| formula | space group | case | functional | density of states within about 0.2 eV of the Fermi level [states/eV per atom] |
|---|---|---|---|---|
| HfTa₂Nb₂ | R-3m | (10-11) facet, 11.7 Å film | r²SCAN+SOC | 1.417 |